Simulation summary

BaCu4Se3 (barium copper selenide) [#63], element: Cu by r²SCAN -> electric field gradient Vzz at the Cu site -4.34 10²¹ V/m², asymmetry parameter of the electric field gradient at the copper site 0.95, ⁶³Cu quadrupole coupling constant 23.10 MHz, ⁶³Cu nuclear quadrupole resonance frequency 13.17 MHz